PBEsol+DMFT predicts that VTaCSe2 [P3m1, #156] has a largest persistent d-electron local moment in the paramagnet of 0.112 Bohr magnetons, a largest instantaneous d-shell moment m_inst of 1.785 Bohr magnetons and a QP mass enhancement of 1.123.
PBEsol+DMFT predicts that SrRu2SiP [I4mm, #107] has a largest persistent d-electron local moment in the paramagnet of 0.000 Bohr magnetons, a largest instantaneous d-shell moment m_inst of 1.407 Bohr magnetons and a QP mass enhancement of 1.092.
PBEsol+DMFT gives LaFe2Ga2 [I4/mmm, #139] a largest persistent d-electron local moment in the paramagnet of 1.990 Bohr magnetons, a largest instantaneous d-shell moment m_inst of 2.461 Bohr magnetons and a QP mass enhancement of 4.978.
PBEsol+DMFT gives V2GeO [R3m] a largest persistent d-electron local moment in the paramagnet of 0.448 Bohr magnetons, a largest instantaneous d-shell moment m_inst of 1.848 Bohr magnetons and a QP mass enhancement of 1.419.
PBEsol+DMFT predicts that Ti3AlN [Pm-3m, #221] has a largest persistent d-electron local moment in the paramagnet of 0.206 Bohr magnetons, a largest instantaneous d-shell moment m_inst of 1.607 Bohr magnetons and a QP mass enhancement of 1.250.
PBEsol+DMFT predicts that Li3VTe4 [P-43m, #215] has a largest persistent d-electron local moment in the paramagnet of 0.000 Bohr magnetons and a largest instantaneous d-shell moment m_inst of 1.788 Bohr magnetons.
PBEsol+DMFT predicts that Sc2NbSiO7 [Cm, #8] (using the Sc2NbVO7 cell parameters) has a largest persistent d-electron local moment in the paramagnet of 0.763 Bohr magnetons and a largest instantaneous d-shell moment m_inst of 1.488 Bohr magnetons.
PBEsol+DMFT gives Au2Mn [C2/m, #12] a largest persistent d-electron local moment in the paramagnet of 3.899 Bohr magnetons and a largest instantaneous d-shell moment m_inst of 3.986 Bohr magnetons.
PBEsol+DMFT gives HfTi2Fe3Al6 [Imm2, #44] a largest persistent d-electron local moment in the paramagnet of 0.102 Bohr magnetons and a largest instantaneous d-shell moment m_inst of 1.752 Bohr magnetons.
PBEsol+DMFT gives ZrTaFe2 [P4/mmm] a largest persistent d-electron local moment in the paramagnet of 0.619 Bohr magnetons, a largest instantaneous d-shell moment m_inst of 1.796 Bohr magnetons and a QP mass enhancement of 1.905.
PBEsol+DMFT gives TaNi2As2 [P-3m1, #164] (using the HfNi2As2 cell parameters) a largest persistent d-electron local moment in the paramagnet of 0.044 Bohr magnetons, a largest instantaneous d-shell moment m_inst of 0.982 Bohr magnetons and a QP mass enhancement of 1.177.
PBEsol+DMFT gives B2 CoGa (pressure: 3 GPa) a largest persistent d-electron local moment in the paramagnet of 0.210 Bohr magnetons, a largest instantaneous d-shell moment m_inst of 1.365 Bohr magnetons and a QP mass enhancement of 1.480.